Formula, System, Functional, Remark, Energy of mixing from Hf2ZrS6 and Hf2ZrSe6 as such sheets [meV/atom]
Hf4SSe11Zr2, 2D slab, GGA-PBEsol, -, -0.829
Hf2S5SeZr, 2D slab, GGA-PBE, doubtful: it includes the strain energy of another functional's geometry, -0.707
Hf4S5Se7Zr2, 2D slab, PET-MAD-S 1.6 (machine-learned potential), -, 1.775